First-principles data

We ran HSE06 on nitrogen substituting for oxygen near the interface of amorphous Al2O3 on amorphous InGa3Zn2O8 (distance to interface 1 = 6.3 Å, in a-InGa3Zn2O8, nearest neighbors 1 × Ga, 2 × In, 1 × Zn) (remark: one site in one model; the glass itself may hold the carrier; includes a wider rearrangement of the stack; not converged with the cell's size; an unsure charge correction; this method missed its lab check) and found that its +5/+3 trap level above the valence band edge of amorphous InGa3Zn2O8 is 2.19 eV, its E_c − E(+5/+3), amorphous InGa3Zn2O8 is 0.67 eV, its +5/+3 trap level above the valence band edge of amorphous Al2O3 is 1.97 eV, its E_c − E(+5/+3), amorphous Al2O3 is 3.47 eV, its +3/-1 trap level above the valence band edge of amorphous InGa3Zn2O8 is 2.39 eV and its E_c − E(+3/-1), amorphous InGa3Zn2O8 is 0.47 eV.